Simulation summary

Calculations on Hf3Br2Cl4 [P3m1] (-2.25% biaxial strain in the (0001) plane, other dimensions held) with HSE06+D3 yield an average nearest-neighbor distance of 2.594 Å, a shortest Br nearest-neighbour distance of 2.674 Å and a first-shell Br bond distance (max.) of 2.675 Å.